DFT results

Calculations on ordered Ba0.5Ca0.5N6 (space group Pm) with PBEsol (remark: doubtful: the cell and its end members may not have kept one structure) yield an energy of mixing from BaN6 and CaN6 in the P21/m structure of 18.52 meV/atom.